| Compound | Theory | Remark | r(Mo···O) of the scissile bond in the transition structure [angstrom] | Rigid-slab imaginary frequency at the first-order saddle point, given as a positive number [1/cm] | q_ads(TS), net Bader charge [e] | ZPE correction to the forward barrier [eV] |
|---|---|---|---|---|---|---|
| reaction MoCp(CO)2(NO)* → MoCp(CO)2* + NO* on Mo(110) | rev-vdW-DF2 | an earlier saddle may be higher; it probably has a faster way to split | 2.92 | 98 | -3.00 | -0.02 |
| Mo(OH)* ⟶ Mo* + OH* dissociation on the Si-terminated (112) facet of MoSi2 (tetragonal phase) | rev-vdW-DF2 | the saddle is mainly another motion than the bond's breaking | 4.15 | 372 | -0.81 | -0.01 |